{"compound": "CuPtLa₃", "space_group": "C2/m, No. 12", "method": "GGA-PBEsol", "formation energy from the elements [eV/atom]": -0.46}
{"compound": "NbPd6Zn", "space_group": "P4/mmm", "system": "neutral Pd vacancy (next to 4 Nb and 8 Pd), 32-atom cell", "method": "r2SCAN meta-GGA", "electronic density of states near the Fermi level (within about 0.4 eV) [states/eV per atom]": 0.435}